Crystal; Case; Theory; Remark; Ea for desorption of the gaseous product (Arrhenius, 250 °C) [eV]; log10 of the desorption rate constant of the gaseous product in s⁻¹ at 250 °C
methyl-terminated amorphous SiO2 with residual OH (2.8 Si-CH3 and 1.4 OH per nm²), a model of SiOCH; "reaction O-H* + Hf(NMe2)4 → O-Hf(NMe2)3* + HNMe2 (Hf(NMe2)4 = tetrakis(dimethylamido)hafnium) at a full inhibitor layer of bis(dimethylamino)dimethylsilane (bound by SiMe2(NMe2)2 + H* → SiC4H12N* + C2H7N; 0.7 per nm²), in-plane cell area 1.45 nm², pressure of the gas 10 Pa"; transition-state theory on HSE06-D3(BJ)//r²SCAN+rVV10; "not checked against measurements; one patch of a glass that a learned potential made; the slab may have a lower form; with estimated vibrations"; 0.55; 12.5